{"formula": "sodium lead palladium fluoride (NaPbPdF6)", "sg": "P42nm", "xc": "DFT-r2SCAN", "average Bader volume of Na [Å^3]": 8.7, "average Bader volume of Pb [Å^3]": 22.1, "average Bader volume of Pd [Å^3]": 12.7, "average Bader volume of F [Å^3]": 16.5}
{"formula": "intermetallic Sc5TiAl6", "sg": "Immm", "xc": "DFT-r2SCAN", "fractional change in magnetic moment per fractional change in volume": 3.72, "bulk modulus under hydrostatic loading [GPa]": 85.3}
{"formula": "Ba3Sn2P4", "sg": "C2/c", "xc": "DFT-HSE06", "calculated band gap [eV]": 0.44}
{"formula": "V6O5F19", "sg": "Cm", "xc": "r²SCAN+U+rVV10", "effective mass of electrons [mₑ]": 9.70}
{"formula": "Ba2Cu2Se2S", "sg": "C2/m", "xc": "r²SCAN+rVV10 shifted to the HSE06 gap", "refractive index at 589 nm nearly normal to the bc plane": 2.79, "refractive index n along [010] at λ = 589 nm": 2.92, "refractive index at 3° from [001] at a wavelength of 589 nm": 3.13}
{"formula": "Sc4AuSiC2", "sg": "P-6m2", "xc": "DFT-r2SCAN", "ε′(633 nm)": 7.3, "dielectric loss factor ε″ at 633 nm wavelength": 28}
{"formula": "MgZn4Te5", "sg": "P3m1", "xc": "r²SCAN+rVV10", "avg. Bader charge (Mg) [e]": 1.60, "avg. Bader charge (Zn) [e]": 0.61, "avg. Bader charge (Te) [e]": -0.81}
{"formula": "calcium rhodium iridium boride (Ca2Rh3Ir2B4)", "sg": "Fmmm", "xc": "DFT-r2SCAN", "average Bader volume of Ca [Å^3]": 12.7, "average Bader volume of Rh [Å^3]": 17.4, "average Bader volume of Ir [Å^3]": 19.5, "average Bader volume of B [Å^3]": 8.6}
{"formula": "barium gold germanide (Ba2AuGe3)", "sg": "P-6m2", "xc": "DFT-r2SCAN", "closest Au–Ge contact distance [angstrom]": 2.58, "closest Ge–Ge contact distance [angstrom]": 2.58, "closest Ba–Au contact distance [angstrom]": 3.53}
{"formula": "potassium silver manganese iodide (KAgMnI4)", "sg": "I-4", "xc": "r²SCAN+U+rVV10", "Mn-site μ_spin magnitude (incl. SOC) [μB]": 4.56}
{"formula": "hafnium niobium boride (HfNbB4)", "sg": "Immm", "xc": "DFT-r2SCAN", "number of electrons in occupied 5d states per Hf atom": 3.0, "EF-referenced center of mass of the occupied Hf 5d partial DOS [eV]": -4.86, "number of electrons in occupied 4d states per Nb atom": 4.1, "EF-referenced center of mass of the occupied Nb 4d partial DOS [eV]": -4.26, "number of electrons in occupied 2p states per B atom": 2.5, "EF-referenced center of mass of the occupied B 2p partial DOS [eV]": -5.88}
{"formula": "intermetallic Zr2PdGa8", "sg": "P4/mmm", "xc": "DFT-r2SCAN", "number of electrons in occupied 4d states per Zr atom": 3.3, "EF-referenced center of mass of the occupied Zr 4d partial DOS [eV]": -2.99, "number of electrons in occupied 4d states per Pd atom": 9.2, "EF-referenced center of mass of the occupied Pd 4d partial DOS [eV]": -4.80, "number of electrons in occupied 4s states per Ga atom": 1.1, "EF-referenced center of mass of the occupied Ga 4s partial DOS [eV]": -6.98}
{"formula": "radium yttrium palladium oxide (RaY2PdO5)", "sg": "P4/mbm", "xc": "DFT-r2SCAN", "energy separation between the two highest valence bands [eV]": 0.00}
{"formula": "cesium sodium hydride (Cs2Na3H5)", "sg": "C2/m", "xc": "r²SCAN shifted to the HSE06 gap", "optical absorption edge at 1 μm⁻¹ (direct transitions only) [eV]": 4.46, "calculated excess of the optical onset over the energy gap [eV]": 0.31, "optical absorption edge at 10 μm⁻¹ (direct transitions only) [eV]": 4.64, "optical absorption coefficient for vertical transitions at a wavelength of 589 nm [per μm]": 0.00, "η_max of an ideal 0.5 μm thick solar cell (direct transitions only) [%]": 0.0}
{"formula": "intermetallic Ti4Ir5In", "sg": "P4/mmm", "xc": "DFT-r2SCAN", "absorption cross section per unit volume of a small sphere in water from 400 to 700 nm [μm²/μm³]": 8.4, "absorption cross section per unit volume of a small sphere in water from 700 to 1350 nm [μm²/μm³]": 6.5}
{"formula": "BaHfP2", "sg": "R-3m", "xc": "DFT-r2SCAN", "bulk modulus K [GPa]": 77}